First-principles data

r2SCAN+SOC run on Mg2Pd9In (space group P4/mmm), neutral indium on the palladium site (site 4 of 4), 24-atom simulation cell finished: DOS within ~0.4 eV of E_F = 0.644 states/eV per atom